First-principles data

interstitial H near the interface of amorphous HfO2 on monolayer MoS2 (0.2 Å into the amorphous HfO2 from interface 1, bonded to 1 O at charge +1, bonded to 1 Hf at charge -1) was studied in TASK (remark: one site in one model; shallow levels aren't counted), where its charge state stable throughout the bandgap of single-layer MoS₂ equals 1 e.
a single nitrogen vacancy close to the hBN/1L MoS₂ heterointerface (1.8 Å into the h-BN from interface 1, at a site bonded to 3 B) was studied in TASK (remark: one site in one model; shallow levels aren't counted), where its charge state stable throughout the bandgap of single-layer MoS₂ equals 1 e.
an O vacancy near the interface of amorphous SiO2 on monolayer MoS2 (1.8 Å into the amorphous SiO2 from interface 1, at a site bonded to 2 Si) was studied in TASK (remark: one site in one model; shallow levels aren't counted), where its charge state stable throughout the bandgap of single-layer MoS₂ equals 0.00 e.
Within HSE06+D3(BJ), an O dangling bond (back-bonded to two Al atoms) with added H near the amorphous Al₂O₃/monolayer MoS₂ interface (2.1 Å deep in a-Al₂O₃, measured from interface 2) (remark: one site in one model; shallow levels aren't counted; a lower structure may be missing) is found to have a charge state stable throughout the bandgap of single-layer MoS₂ of 0.00 e.